## hexagonal ordered GaTe0.5Se0.5 in #187, Si-on-Ga substitution (next to 1 Ga and 3 Te), 1 in every 16 substituted
PBE+D3(BJ) results
remark: doubtful
substitution energy: 1.18 eV

## hexagonal Mg-Al-Sn compound Mg6AlSn in #187, In-on-Mg substitution (site 2 of 2), 1 in every 18 substituted
GGA-PBEsol results
remark: doubtful: it includes the strain energy of another functional's geometry
substitution energy: 0.03 eV

## WMoAl10 in P312, neutral Al vacancy (site 2 of 5), 36-atom cell
GGA-PBEsol results
mean outward shift of the defect site's first shell of neighbours: -0.037 Å
largest shift of a host atom: 0.128 Å

## PtSnNbSe2S4, atomically thin sheet
SCAN results
remark: doubtful: it includes the strain energy of another functional's geometry
formation energy: -0.58 eV per atom

## monoclinic Al6SbAs4P in #8
HSE06 results
calculated band gap: 2.15 eV

## cubic Ni in #225
r²SCAN results
net magnetic moment: 0.72 μB per atom
experiment: saturation moment per atom = 0.62 μB (ground state)

## rhombohedral GeSb2S2Te2 in #160, atomically thin sheet, 1-layer slab
rev-vdW-DF2 results
mean distance to the nearest neighbour: 2.801 Å
height between the outermost atoms: 10.55 Å
lattice constant a: 4.036 Å

## WMo2S6 in Cm, V substituting for Mo (site 2 of 2), 1 in 6
PBE+D3(BJ) results
substitution energy: -0.01 eV

## CuAu-ordered GaAs0.5Sb0.5 in #115, Be-on-Ga substitution, 1 in every 16 substituted
GGA-PBEsol results
lattice constant a: 4.143 Å
lattice constant c: 5.876 Å
mean distance from the doped site to its 4 nearest neighbours: 2.361 Å
change in volume per atom: -2.094 %

## wurtzite BeO (11-20) surface in #186, 5.4 Å thick layer
GGA-PBE results
calculated band gap: 6.50 eV
experiment: bulk BeO (P63mc): band gap = 10.6 eV

## monoclinic GeCSi10 in #8
LDA results
remark: doubtful: it includes the strain energy of another functional's geometry
formation energy: 0.15 eV per atom

## orthorhombic cobalt nickel silicide (CoNiSi2) in #25, (110)-oriented surface, 6.6 Å thick layer
LDA results
net magnetic moment: 0.00 μB per atom

## hexagonal Al2CuSiN4 in #187
PET-MAD-S 1.6 (machine-learned potential) results
remark: without LO-TO splitting
highest zone-center phonon frequency: 720 cm⁻¹

## rhombohedral ordered Na0.5Li0.5NbO3 in #146, H-on-O substitution (4-fold site), 1 in every 24 substituted
r²SCAN results
lattice constant a: 5.345 Å
lattice constant c: 13.82 Å
mean distance from the doped site to its 4 nearest neighbours: 2.188 Å
change in volume per atom: -0.224 %

## monoclinic Ge2SiN4 in #11, C-on-N substitution (site 3 of 4), 1 in every 16 substituted
PBE+D3(BJ) results
remark: doubtful: it includes the strain energy of another functional's geometry
substitution energy: 3.03 eV

## tetragonal ordered In0.5Al0.5P0.5Sb0.5 in #115, S-on-P substitution (next to 4 Al), 1 in every 8 substituted
GGA-PBEsol results
substitution energy: -0.10 eV